First-principles data

Q: What does ωB97M-V//ωB97X-D3(BJ) give for the gas-phase dissociation Rh(acac)3⁻ → Rh(acac)2⁻ + acac (acac: acetylacetonato) (remark: not checked against measurements)?
A: The dissociation energy at 0 K is 2.17 eV.

Task: estimate the ωB97M-V//ωB97X-D3(BJ) result for the reaction GaH(OH)2⁺(g) → GaH(OH)(g) + OH⁺(g) (remark: not checked against measurements).
Answer: dissociation energy at 0 K 6.87 eV

Q: What does ωB97M-V//ωB97X-D3(BJ) give for the gas-phase dissociation LaCl3(PH3)⁻ → LaCl2(PH3) + Cl⁻ (remark: not checked against measurements)?
A: The dissociation energy at 0 K is 2.90 eV.

Task: estimate the ωB97M-V//ωB97X-D3(BJ) result for the gas-phase dissociation GaH2(PH3)⁻ → GaH(PH3) + H⁻ (remark: not checked against measurements).
Answer: dissociation energy at 0 K 2.07 eV